First-principles data

Calculations on Al₂In₃P₂As₃ in No. 44 with MS0 yield an orientationally averaged effective hole mass (harmonic average) of 0.206 m₀.